Calculated properties

FeNi4Pd [C2/m, no. 12]
functional: DFT (r2SCAN)
formation energy: -0.05 eV/atom